Calculated properties

Calculations on MoPd₅(010) (space group Cmmm) (5.8 Å film) with HSE06 yield an E_vac − EF of 4.2 eV.
Calculations on KBiSTe(11-20) (space group R3m) (4.3 Å film) with PBEsol yield an ionization energy of 4.5 eV.
Calculations on AgIn(100) (space group P2₁/m) (6.5 Å film) with HSE06 (remark: doubtful: it includes the strain energy of another functional's geometry) yield a surface energy γ of 0.6 J m⁻².
Calculations on a F substitutional on O in a sheet of H₂P₂ZrO₆ (1 in 18) with LDA (remark: doubtful: it includes the strain energy of another functional's geometry) yield a substitution energy of 2.9 eV.
Calculations on Ti₄RhPd (space group P4/mmm) with BEEF-vdW yield an average DOS within approximately ±0.2 eV of the Fermi level of 0.715 states/eV per atom.
Calculations on Ba₂Cu₃O₅ (space group Cmmm) with r2SCAN yield an average DOS within approximately ±0.4 eV of the Fermi level of 0.264 states/eV per atom.
Calculations on the (001) surface of CdAs2 (space group P21/c) (8.2 Å film) with r2SCAN yield a surface energy γ of 0.5 J m⁻².
Calculations on a neutral vacant Ir site in IrCuIn₄ (space group P4/mmm) (24-atom cell, from the pure elements) with SOGGA (remark: doubtful: it includes the strain energy of another functional's geometry) yield a defect formation enthalpy ΔHf of 0.9 eV.
Calculations on Ta₂Cu₃ (space group I4/mmm) with MS-B86bl yield an average DOS within approximately ±0.4 eV of the Fermi level of 0.759 states/eV per atom.
With MVS, we obtain for CsInBiH (space group P3m1) a calculated lowest direct band-gap energy E_dir of 1.108 eV.
With HSE06, we obtain for Sr₂CaZn₉(100) (space group C2/m) (4.5 Å film) (remark: doubtful: it includes the strain energy of another functional's geometry) a surface energy γ of 0.7 J m⁻².
With vdW-DF-cx, we obtain for Ba₂GaSe(001) (space group Cmcm) (6.8 Å film) an E_vac − EF of 1.2 eV.
With r2SCAN, we obtain for Ir29PtAl6 (space group Cmmm) an average DOS within approximately ±0.4 eV of the Fermi level of 0.815 states/eV per atom.
With MACE-MPA-0 (machine-learned potential), we obtain for PdAuIn2 (space group P-3m1) a V/N of 22 Å³ per atom.
With r2SCAN, we obtain for an Au substitutional on Ge in stannite Cu₂HgGeS₄ (space group I-42m) (1 in 4) a calculated energy separation between the highest filled and lowest empty states of 0.000 eV.
Calculations on a neutral vacant Mg site in MgCoF₅ (space group C2/c) (28-atom cell, from the pure elements) with HSE06 (remark: not the ground state; doubtful: it includes the strain energy of another functional's geometry) yield a defect formation enthalpy ΔHf of 13.7 eV.